Calculated properties

crystal	space group	system	theory	remark	result	observed
orthorhombic ordered SnSe₀.₅S₁.₅	No. 26	at the lattice parameters of Pb₂SeS₃	GGA-PBEsol	-	reflectance (589 nm) 46.14 %; index of refraction n for 589 nm light 3.878; k at 589 nm 2.237; index of refraction n for 193 nm light 1.227; k at 193 nm 1.938	-
BaAg2PbSSe3	Cm	-	r²SCAN	-	reflectance (589 nm) 19.94 %; index of refraction n for 589 nm light 2.286; k at 589 nm 0.789; index of refraction n for 193 nm light 1.687; k at 193 nm 1.709	-
rhombohedral ClHSTi	No. 160	-	rVV10	-	reflectance (589 nm) 32.34 %; index of refraction n for 589 nm light 3.597; k at 589 nm 0.365; index of refraction n for 193 nm light 1.274; k at 193 nm 1.595	-
ε-iron monosilicide	No. 198	ε_biax = -4.5% in the (110) plane	GGA-PBEsol	doubtful: two programs disagree under PBEsol	reflectance (589 nm) 45.73 %; index of refraction n for 589 nm light 3.661; k at 589 nm 2.293; index of refraction n for 193 nm light 2.879	-
Ru6Al4SiGe	C2/m	+1% uniaxial strain along [100]	TPSS	-	reflectance (589 nm) 31.62 %; index of refraction n for 589 nm light 2.825; k at 589 nm 1.376; index of refraction n for 193 nm light 2.851; k at 193 nm 1.659	-
rhombohedral Al₂B₂GaSb₅	No. 160	-	GGA-PBEsol	-	reflectance (589 nm) 41.98 %; index of refraction n for 589 nm light 4.465; k at 589 nm 0.960; index of refraction n for 193 nm light 0.855; k at 193 nm 2.450	-
orthorhombic FeO₃Sb	No. 62	-	r²SCAN	not the ground state	reflectance (589 nm) 19.07 %; index of refraction n for 589 nm light 2.313; k at 589 nm 0.675; index of refraction n for 193 nm light 2.151; k at 193 nm 1.655	-
tetragonal molybdenum iron boride (Mo₂FeB₂)	No. 127	ε_biax = +0.8% in the (110) plane	mBEEF	-	reflectance (589 nm) 57.27 %; index of refraction n for 589 nm light 3.500; k at 589 nm 3.537; index of refraction n for 193 nm light 1.841; k at 193 nm 2.617	-
rhombohedral ordered Hf₀.₇₅Ti₀.₂₅Se₂	No. 166	-	rev-vdW-DF2	-	reflectance (589 nm) 38.09 %; index of refraction n for 589 nm light 2.463; k at 589 nm 1.980; index of refraction n for 193 nm light 1.928; k at 193 nm 1.853	-
monoclinic C₃HfNTa₄	No. 8	-0.5% [100] uniaxial strain	GGA-PBEsol	-	reflectance (589 nm) 58.75 %; index of refraction n for 589 nm light 3.236; k at 589 nm 3.666; index of refraction n for 193 nm light 2.199; k at 193 nm 1.930	-
tetragonal CCl₆Sr₆Te	No. 123	-	r²SCAN	-	reflectance (589 nm) 12.44 %; index of refraction n for 589 nm light 1.970; k at 589 nm 0.422; index of refraction n for 193 nm light 1.977; k at 193 nm 0.672	-
hexagonal Li₂Pd₃Sr	No. 191	-	r²SCAN	-	reflectance (589 nm) 54.12 %; index of refraction n for 589 nm light 2.354; k at 589 nm 3.046; index of refraction n for 193 nm light 0.923; k at 193 nm 1.547	-
trigonal CuNiRh₄	No. 156	-	r²SCAN	-	reflectance (589 nm) 70.60 %; index of refraction n for 589 nm light 2.820; k at 589 nm 4.875; index of refraction n for 193 nm light 0.907; k at 193 nm 2.014	-
tetragonal Cd₂PdY₃	No. 123	-	r²SCAN	-	reflectance (589 nm) 45.17 %; index of refraction n for 589 nm light 2.293; k at 589 nm 2.425; index of refraction n for 193 nm light 1.127; k at 193 nm 2.033	-
MgSiO3 post-perovskite	Cmcm	-3% biaxial strain in the (001) plane, other dimensions held	SCAN+rVV10	-	reflectance (589 nm) 7.436 %; index of refraction n for 589 nm light 1.750; k at 589 nm 0.000; index of refraction n for 193 nm light 1.904; k at 193 nm 0.000	unstrained MgSiO3 (clinoenstatite): refractive index 1.66 (at 589 nm, single listed index)
hexagonal BiCu₆SbSn₂	No. 187	-	GGA-PBEsol	-	reflectance (589 nm) 73.39 %; index of refraction n for 589 nm light 2.036; index of refraction n for 193 nm light 0.862; k at 193 nm 2.080	-
rhombohedral HfSe₆TaZr	No. 146	-	r2SCAN+D3(BJ)	-	reflectance (589 nm) 41.63 %; index of refraction n for 589 nm light 2.786; k at 589 nm 2.181; index of refraction n for 193 nm light 2.054; k at 193 nm 2.178	-
monoclinic C₃Lu₂Mo₂	No. 12	ε_biax = -0.75% in the (001) plane	GGA-PBEsol	-	reflectance (589 nm) 48.19 %; index of refraction n for 589 nm light 3.413; k at 589 nm 2.622; index of refraction n for 193 nm light 2.009; k at 193 nm 2.128	-
BiTaSe4	Pnna	-	r²SCAN	-	reflectance (589 nm) 50.62 %; index of refraction n for 589 nm light 3.708; k at 589 nm 2.805; index of refraction n for 193 nm light 1.407; k at 193 nm 1.724	-
orthorhombic AlCu₅NiRu	No. 25	-	r²SCAN	-	reflectance (589 nm) 61.12 %; index of refraction n for 589 nm light 3.214; k at 589 nm 3.913; index of refraction n for 193 nm light 1.444; k at 193 nm 1.967	-
orthorhombic Ba₂CuO₃	No. 71	ε_biax = +2.4% in the (001) plane	GGA-PBEsol	-	reflectance (589 nm) 15.48 %; index of refraction n for 589 nm light 2.198; k at 589 nm 0.418; index of refraction n for 193 nm light 2.195; k at 193 nm 0.763	-
orthorhombic Ag₂HgPbS₂Te₂	No. 39	at the lattice parameters of Ag₂HgGeS₂Te₂	GGA-PBEsol	-	reflectance (589 nm) 33.19 %; index of refraction n for 589 nm light 2.966; k at 589 nm 1.425; index of refraction n for 193 nm light 1.545; k at 193 nm 1.915	-
trigonal GeIO₆Sc	No. 149	at the lattice parameters of ScPbIO₆	GGA-PBEsol	-	reflectance (589 nm) 21.52 %; index of refraction n for 589 nm light 2.636; k at 193 nm 1.351	-
HfZr3O8	I-42m	-	HSE06+BSE	-	reflectance (589 nm) 15.59 %; index of refraction n for 589 nm light 2.305	-